At the RPBE//rev-vdW-DF2 level, CH3OH adsorbed on the ScSi (010) face terminated by scandium and silicon (c axis shortest, b axis longest) (remark: the same calculation in rev-vdW-DF2 missed its lab check; the program warned about an electronic state) shows an adsorption energy (negative if bound) of -0.49 eV and a formation energy (against CH4(g), H2O(g) and H2(g)) of 0.80 eV. According to PBE0-D3(BJ)/SMD//B3LYP-D4, the aqueous cleavage of the Si-H bond of Si-H on the dimer of a nine-atom cage cut from Si(100) and capped with H (a cluster model of silicon) by F⁻ (3 further explicit waters, etchant at 1 mol/L, associative path) (remark: this method missed its lab check) has a Gibbs energy of the product complex relative to the separated reactants (25 °C) of 6.8 kJ/mol. At the PBEsol ΔSCF on HSE06 geometries level, an N atom (bonded to 3 Si at 1.77 to 1.82 Å; 1.0 Å into the 4H-SiC from the interface at the C face (000-1) of 4H-SiC) in a stack of nitrided SiO2 on the 4H-SiC{0001} faces (remark: atoms' shifts narrowly missed their lab check; one small model of the interface) shows a core-level N 1s binding energy (from the valence band maximum of 4H-SiC, calibrated to one measured line) of 397.00 eV. At the harmonic transition-state theory on RPBE//rev-vdW-DF2 level, the elementary step SiF3CH3* → CH3* + SiF3* on the Ru/Si-terminated (110) surface of RuSi in the CsCl structure type (remark: DFT didn't follow the whole path) shows a log10 of the backward rate constant in s⁻¹ (300 °C, per site at unit coverages) of -1.5 and a log10 of the reaction probability per collision from the gas (300 °C) of -21.1. At the GGA-PBEsol level, the band of the O-H stretch of OH bonded to two Al (5 modes per cell) at the reacting site after the step O-H* + HfI4 → O-HfI3* + HI on hydroxylated alpha-Al2O3 (0001) carrying 15.3 × 10¹⁴ bridging OH/cm² (1.4 nm² cell) (remark: the product may have lower forms) shows a mean length of the stretching bonds of 0.974 Å. According to r2SCAN+rVV10, a surface Co atom (bonded to 9 Co, and to N of the adsorbate; 0.2 Å above the adsorbate-free surface's top heavy atom) beside reacted N2O (split into N2 (on Co) and O (on Co)) on adsorbate-free Co (0001) facet (coverage 1.19 per nm²) (remark: other products may be lower) has a shortest bond length Co-Co of 2.43 Å, a longest bond length Co-Co of 2.55 Å and a bond length Co-N (to the adsorbate) of 1.86 Å. According to HSE06 ΔSCF on r2SCAN+rVV10 geometries, a Zn atom (in C2H5Zn; bonded to C, and to 2 O of the surface) of the adsorbed product of the step O-H* + ZnEt2 → O-ZnEt* + C2H6 on hydroxylated wurtzite ZnO(0001), with 5.6 bridging OH per nm² (coverage 0.92 per nm²) (remark: not checked against measurements; the slab has an unscreened polarization field; the product may have lower forms) has a core-level Zn 2p3/2 binding-energy shift (relative to Zn bonded to 2 C in gaseous ZnEt2) of -3.54 eV. According to ωB97M-V//r2SCAN+rVV10, H2S on Ge(111) whose top Ge atoms each carry one H (coverage 0.80 per nm², intact) (remark: not checked against measurements) has an adsorption energy (negative if bound) of -0.14 eV. According to transition-state theory on r2SCAN+rVV10 with PBEsol's prefactor, one Rh adatom on Rh(111) with substitutional W at x = 0.25 in the first atomic layer (remark: not checked against measurements; the program warned about an electronic state; the slab's magnetism may be an artefact; the added element's arrangement is assumed) has a rate per path of hopping in the easiest direction (25 °C) of 1.9e-05 s⁻¹, a rate per path of hopping in the easiest direction (100 °C) of 0.051 s⁻¹, a rate per path of hopping in the easiest direction (250 °C) of 430 s⁻¹ and a rate per path of hopping in the easiest direction (400 °C) of 64000 s⁻¹. At the ωB97M-V//ωB97X-D3(BJ) level, the product complex of the gas-phase ligand exchange AlH(CH3)2 + SiH2Cl2 → Al(CH3)2Cl + SiH3Cl (singlet) (remark: not checked against measurements) shows an enthalpy at 298 K relative to the separated reactants of -111.9 kJ/mol. According to r2SCAN on r2SCAN+rVV10 geometries, a Cl atom (bonded to Zr, and to Ga of the surface) of intact adsorbed ZrCl4 on clean amorphous InGaZnO4 surface (coverage 0.86 per nm²) (remark: one small patch, and a learned potential made the glass) has a Bader charge of Cl (ground state) of -0.62 e, a Bader charge of Cl (with the core hole, counting its charge) of 0.05 e and an adsorbate's gain of Bader electrons with the core hole (which overstates the charge transfer) of 0.20. According to scalar-relativistic r2SCAN, an isolated system of one neutral lithium atom and one neutral lutetium atom (lowest electronic state found, the interaction energy over the bare nuclei's repulsion) (remark: not checked against measurements) has a screening function (0.9 Å apart) of 0.0145, a screening function (1 Å apart) of 0.0105, a screening function (1.1 Å apart) of 0.00763, a screening function (1.2 Å apart) of 0.00554, a screening function (1.3 Å apart) of 0.00405 and a screening function (1.4 Å apart) of 0.00299. At the DD-r2SCAN + one-dimensional multiphonon theory with HSE06 coupling level, Hg replacing Si in zinc-blende Si0.5Ge0.5 (F-43m, cubic) (an ordered alloy, net spin 1 μB at charge -1 and 0 μB at charge -2) (remark: other routes probably dominate; such values missed their lab check badly, and real capture can be far faster) shows a direct multiphonon capture cross-section at 300 K (electron capture at charge -1) of 3.2e-21 cm². According to r²SCAN, carbon (Fd-3m, cubic) (in shear on (111) along [-1-12], other stresses relaxed) has a shortest C-C distance (among the unstrained crystal's neighbours, at the highest stress) of 1.44 Å and a longest C-C distance (among the unstrained crystal's neighbours, at the highest stress) of 1.71 Å. According to DFT-LDA, Ga-La co-doped wurtzite AlN with 16.7% Ga and 16.7% La on the cation sites (stress-free, one quasi-random Al32Ga8La8N48 cell) (remark: the same calculation in r2SCAN+rVV10 missed its lab check) has an electromechanical coupling kt² of 4.3 %. According to LAK on r2SCAN geometries, a Zn atom (neighbours O at 1.88, 2.01 and 2.02 Å; H at 1.63 Å; nearest metal Zn at 2.72 Å; 1.63 Å from the defect) at an O vacancy holding one H (charge -1; as H on metal; the missing O was bonded to 1 Ga and 2 Zn; nearest metals Zn at 1.6 Å, Zn at 1.7 Å, Zn at 2.1 Å, Zn at 2.2 Å and Zn at 3.3 Å) in amorphous In-Ga-Zn oxide (In:Ga:Zn = 1:1:4) (remark: such values missed their lab check; a learned potential made the glass; it may ionize in a larger cell; metals trap two of the electrons, and in HSE06 such forms are almost never as stable as charge +1; includes a lasting rearrangement of the glass) has a quadrupole coupling C_Q of ⁶⁷Zn of 18.2 MHz and a field-gradient asymmetry η of 0.80. According to PBE0-D3(BJ)//ωB97X-D3(BJ), the gas-phase dissociative ionization e⁻ + AlH(NiPr2) → Al(NiPr2) + H⁺ + 2 e⁻ (remark: not checked against measurements) has a thermochemical threshold energy at 0 K of 15.40 eV. According to HSE06 on r2SCAN geometries, Cd-doped InAs (F-43m, 6.6×10²⁰ cm⁻³, 3.7% of In sites substituted) (periodic array of neutral dopants, at the undoped r2SCAN+rVV10 lattice, no spin-orbit coupling) (remark: not checked against measurements) has a Fermi level below the valence band edge of 0.215 eV and a Fermi level below the conduction band edge of 0.576 eV. According to r2SCAN + Kubo-Greenwood on PBEsol geometries, silicon atoms randomly occupying iridium lattice sites in iridium (Fm-3m, cubic) (5.8 per 100 lattice sites, atoms at rest, averaged over directions) (remark: not checked against measurements) has a residual resistivity of 25.6 μΩ cm and a residual resistivity per defect concentration of 4.4 μΩ cm per % of sites. At the binary-encounter-Bethe (BEB) theory on Hartree-Fock orbitals with an ωB97M-V threshold level, gaseous RhI(CO)3 (name: tricarbonyliodorhodium) (remark: not checked against measurements; Hartree-Fock's electronic state may differ from DFT's) shows a peak total electron-impact ionization cross section of 17.4 Å² and an electron energy at the peak of the ionization cross section of 78 eV. At the r2SCAN+rVV10 level, an isolated slab with 6 metal-atom layers built from bulk P42/nmc ZrO2 in the (001) orientation (indexed on a 3.6 × 3.6 × 5.2 Å cell, with 2 H2O taken up on each face per 26 Å² cell) (remark: not checked against measurements; the film left that phase as it relaxed, and what it became depends on the search) shows an excess energy per surface area (mean of both faces, relative to the crystal and free H2O at 0 K) of -0.195 J/m² and an energy relative to the bulk monoclinic (P21/c) phase and free H2O at 0 K of 8.4 meV per cation. According to rev-vdW-DF2, the reaction 31 NiCp(NO)(g) + 6 Si2Cl6(g) + 67/2 H2(g) → Ni31Si12(s) + 31 CpH(g) + 31 NO(g) + 36 HCl(g) (remark: this method missed its lab check, putting depositions too far uphill) has an electronic reaction energy of 37.05 eV, a reaction free energy with each gas at 1 bar (200 °C) of 14.22 eV, a reaction free energy with each gas at 1 bar (300 °C) of 9.38 eV and a reaction free energy with each gas at 1 bar (400 °C) of 4.68 eV. At the HSE06 on r2SCAN geometries level, an In atom (bonded to 5 O; to 6 O without the defect; 2.52 Å from the defect) at an O vacancy holding two H (charge +2; as one H on metal and a hydroxyl; the missing O was bonded to 4 In; nearest metals In at 1.9 Å, In at 2.2 Å, In at 2.3 Å, In at 2.5 Å and In at 3.7 Å) in amorphous In2O3 (remark: such values missed their lab check, which had only other elements; a learned potential made the glass) shows a quadrupole coupling C_Q of ¹¹⁵In of -295 MHz. At the ωB97X-D3(BJ) level, gaseous TiHF3 (name: trifluorohydridotitanium) shows a zero-point energy of 0.371 eV, a lowest harmonic wavenumber of 195 cm-1 and a highest harmonic wavenumber of 1878 cm-1.